Calculated properties

CuHf4Pt [P2/m, monoclinic] was studied in GAM, where its density of states within about 0.4 eV of the Fermi level equals 0.689 states/eV per atom.
Within r2SCAN+rVV10, a neutral Ru vacancy defect in CaFeRuSi2 [I-4m2, tetragonal] (25 atoms per supercell) (remark: doubtful: the cells may be in different spin or electronic states, so their differences needn't come from the stated change) is found to have a density of states within about 0.4 eV of the Fermi level of 0.584 states/eV per atom.
rutile O2V [P42/mnm, tetragonal] was studied in WC, where its density of states within about 0.4 eV of the Fermi level equals 0.536 states/eV per atom, its spin polarisation near the Fermi level equals 84.92 % and its largest spin moment on one atom equals 1.011 μB.
Within MS-B86bl, La on the Y site in Mg6TiY [P4/mmm, tetragonal] (on 1 of 4 sublattice sites) is found to have a density of states within about 0.4 eV of the Fermi level of 0.650 states/eV per atom, a spin polarisation near the Fermi level of -1.77 %, a net spin moment of the cell of 9.958 μB and a largest spin moment on one atom of 1.467 μB.
Pt on the Au site in L11 AuCu (on 1 of 16 sublattice sites) was studied in r²SCAN, where its density of states within about 0.4 eV of the Fermi level equals 0.293 states/eV per atom.
Within GGA-PBEsol, W on the Ti site (8-fold site) in Ge3Ti5 [P63/mcm, hexagonal] (on 1 of 20 sublattice sites) is found to have a density of states within about 0.4 eV of the Fermi level of 0.746 states/eV per atom.
Neutral antisite P on the Pd sublattice in P2Pd2Zr [P-3m1, trigonal] (30 atoms per supercell) was studied in r²SCAN, where its density of states within about 0.4 eV of the Fermi level equals 0.462 states/eV per atom.
1T-TiSe2 [P-3m1] was studied in HSE06+D3(BJ), where its density of states within about 0.4 eV of the Fermi level equals 0.164 states/eV per atom.
Within GGA-PBEsol, CuIr3Y4 [P4/mmm, tetragonal] is found to have a density of states within about 0.4 eV of the Fermi level of 0.515 states/eV per atom.
Within HSEsol, Al2Co3Rh3 [Pm, monoclinic] is found to have a density of states within about 0.4 eV of the Fermi level of 0.263 states/eV per atom, a spin polarisation near the Fermi level of -15.30 % and a largest spin moment on one atom of 2.355 μB.
Within TM, Ge on the Si site (4-fold site) in InLa2Pt4Si3 [C222, orthorhombic] (on 1 of 9 sublattice sites) is found to have a density of states within about 0.4 eV of the Fermi level of 0.513 states/eV per atom.
Within GGA-PBEsol, CoSnTi4 [P4/mcc, tetragonal] is found to have a density of states within about 0.4 eV of the Fermi level of 1.306 states/eV per atom, a shear modulus (Hill average) of 43.67 GPa, a Young's modulus (Hill average) of 117.4 GPa, an elastic constant C11 of 179.0 GPa, an elastic constant C12 of 109.4 GPa and an elastic constant C13 of 76.74 GPa.
Within OFR2, Se substituting for P (site 2 of 2) in Sc8P3S4 [C2/m] (1 in 6) is found to have a density of states within about 0.4 eV of the Fermi level of 0.441 states/eV per atom.
A neutral Zn vacancy defect (6-fold site) in Au9LaZn3 [P-1, triclinic] (26 atoms per supercell) was studied in r²SCAN, where its density of states within about 0.4 eV of the Fermi level equals 0.312 states/eV per atom.
A neutral native S interstitial in Pt4S5Te3 [Pm, monoclinic] (24 atoms per supercell) was studied in rev-vdW-DF2, where its density of states within about 0.4 eV of the Fermi level equals 0.214 states/eV per atom.
As2IrLaRh [Cmme, orthorhombic] was studied in MS1, where its density of states within about 0.4 eV of the Fermi level equals 0.578 states/eV per atom.